Calculated properties

| Formula | Symmetry | System | Theory | Density of states N(E) averaged over approximately E_F ± 0.4 eV [states/eV per atom] |
|---|---|---|---|---|
| Ti6PdBi | Pm-3 | - | HISS | 0.713 |
| Co6Al5CdSi3 | P31m, #157 | middle pair | HSE06 | 0.462 |